DFT results

At the RPBE-D3//r2SCAN+rVV10 level, α-cristobalite SiO₂(101) (4.9 single silanols per nm²) with adsorbed CF₃ (coverage 0.61 per nm², reacted: split into CHOF2 (with OH from the surface, unbound) and F (on Si), 1 C-F bond opened) (remark: the same calculation in r2SCAN+rVV10 missed its lab check; other products may be lower) shows a reactive adsorption energy from the gas (negative if exothermic) of -0.98 eV.
At the ωB97M-V//r2SCAN+rVV10 level, N₂O on mono-Cl-terminated Si(100)-(2×1), both dimer atoms carrying one Cl each (coverage 0.85 per nm², reacted: split into N2 (unbound) and O (on Si), 1 N-O bond opened) (remark: not checked against measurements; other products may be lower) shows a reactive adsorption energy from the gas (negative if exothermic) of -5.49 eV.
At the ωB97M-V//r2SCAN+rVV10 level, trisilylamine adsorbed on bare monoclinic HfO2(-111) (coverage 0.76 per nm², reacted: split into SiH3 (on O) and Si2NH6 (on Hf), 1 Si-N bond opened) (remark: not checked against measurements; other products may be lower) shows a reactive adsorption energy from the gas (negative if exothermic) of -2.78 eV.
At the RPBE-D3//r2SCAN+rVV10 level, Zr(NEtMe)4 adsorbed on amorphous Al2O3 with 7.2 OH per nm² (coverage 0.45 per nm², reacted: ZrC12H33N4 (with H from the surface, on O)) (remark: not checked against measurements; one small patch, and a learned potential made the glass; the surface is metastable, as it has a lower form; other products may be lower) shows a reactive adsorption energy from the gas (negative if exothermic) of -2.50 eV.
At the RPBE-D3//r2SCAN+rVV10 level, BuPO3H2 adsorbed on hydroxylated monoclinic ZrO2(-111), with 4.5 bridging OH per nm² (coverage 0.75 per nm², reacted: split into C4H10PO3 (on Zr) and H (on O), 1 O-H bond opened) (remark: not checked against measurements; other products may be lower) shows a reactive adsorption energy from the gas (negative if exothermic) of -2.54 eV.
According to r2SCAN+rVV10, H₂O₂ on the TiN(111) surface passivated by a complete layer of NH where the next N layer would be (coverage 1.08 per nm², reacted: split into O (on Ti) and OH2 (unbound), 1 O-O and 1 O-H bonds opened and 1 O-H bond formed) (remark: not checked against measurements; an idealized termination; other products may be lower) has a reactive adsorption energy from the gas (negative if exothermic) of -4.15 eV.
According to r2SCAN+rVV10, AlMe3 adsorbed on bare Ge(100), with buckled dimers (p(2×2)) (coverage 0.78 per nm², reacted: split into AlC2H6 (on Ge) and CH3 (on Ge), 1 Al-C bond opened) (remark: this method missed its lab check; counts from the monomer, though the vapour can be largely dimers; other products may be lower) has a reactive adsorption energy from the gas (negative if exothermic) of -1.95 eV.
According to r2SCAN+rVV10, SiCl₂ adsorbate on dimerized Si₀.₅Ge₀.₅(100), 2×1 reconstruction, every dimer atom carrying exactly one H (coverage 0.82 per nm², reacted: its Si on 1 Ge and 1 Si, inserted into a surface bond, and in the surface 1 Ge-Si bond opened) (remark: not checked against measurements; one random arrangement of the alloy; other products may be lower) has a reactive adsorption energy from the gas (negative if exothermic) of -2.22 eV.